Computed values

gas-phase abstraction Co(tmeda)Cl2 + H → Co(CH3N(CH3)CH2CHN(CH3)CH3)Cl2 + H2, tmeda: tetramethylethylenediamine
functional: transition-state theory with Eckart tunneling on ωB97M-V//ωB97X-D3(BJ)
remark: not checked against measurements; spin-contaminated; part of the path wasn't followed, so the barrier may be higher
common logarithm of the high-pressure limiting rate coefficient in cm³ molecule⁻¹ s⁻¹ at 100 °C: -16.7
common logarithm of the high-pressure limiting rate coefficient in cm³ molecule⁻¹ s⁻¹ at 200 °C: -15.5
common logarithm of the high-pressure limiting rate coefficient in cm³ molecule⁻¹ s⁻¹ at 300 °C: -14.6
common logarithm of the high-pressure limiting rate coefficient in cm³ molecule⁻¹ s⁻¹ at 400 °C: -14.0

gas-phase ligand-exchange reaction ZrCl₄ + SiH(CH₃)₃ → ZrHCl₃ + SiCl(CH₃)₃
functional: transition-state theory with Eckart tunneling on ωB97M-V//ωB97X-D3(BJ)
remark: not checked against measurements
common logarithm of the high-pressure limiting rate coefficient in cm³ molecule⁻¹ s⁻¹ at 100 °C: -27.4
common logarithm of the high-pressure limiting rate coefficient in cm³ molecule⁻¹ s⁻¹ at 200 °C: -24.7
common logarithm of the high-pressure limiting rate coefficient in cm³ molecule⁻¹ s⁻¹ at 300 °C: -22.9
common logarithm of the high-pressure limiting rate coefficient in cm³ molecule⁻¹ s⁻¹ at 400 °C: -21.7